DFT results

| compound | symmetry | case | method | formation energy [eV/atom] |
|---|---|---|---|---|
| spinel MgRh$_2$O$_4$ | Fd-3m | ISPIN = 1 | DFT (r2SCAN) | -1.50 |
| hexagonal Ti$_3$SnN$_2$ | P6$_3$/mmc | - | DFT (r2SCAN) | -1.40 |
| triclinic LiGdMg$_6$Ga$_8$Al$_8$O$_{32}$ | P1 | - | DFT (r2SCAN) | -2.81 |
| monoclinic ThHfO$_4$ | C2/c | - | DFT (r2SCAN) | -3.96 |
| monoclinic Mg$_{11}$RuW$_{12}$O$_{48}$ | P2 | - | r2SCANh | -2.56 |
| cubic In$_3$As$_5$O$_{12}$ | I-43m | - | DFT (r2SCAN) | -1.47 |
| rhombohedral Sr$_3$As$_2$O$_6$ | R-3m | - | DFT (r2SCAN) | -2.44 |
| CsInSe2 | C2/c | - | r2SCAN+rVV10 | -1.10 |